crystal	case	method	remark	ground-state QTAIM charge of Rh [e]	QTAIM charge of Rh in the presence of the core hole, including the hole's charge [e]	range (max − min) of Rh 3d5/2 shifts over like atoms in the initial-state approximation [eV]
clean Rh(111) surface	surface Rh atom (bonded to 9 Rh, and to Cl of the adsorbate; level with the adsorbate-free surface's top heavy atom; one of 6 alike) beside reacted Si2Cl6 (split into 2 × Cl2Si (on Rh) and 2 × Cl (on Rh)), adsorbed at a surface density of 1.01 × 10¹⁴ per cm²	r2SCAN on r2SCAN+rVV10 geometries	other products may be lower	0.09	-0.04	0.14